r²SCAN run on SnPb2SSeTe (Amm2) (remark: doubtful: the cell and its end members may not have kept one structure) finished: E_mix (ref. Pb3SSeTe and Sn3SSeTe, both I4mm) = -2.263 meV per atom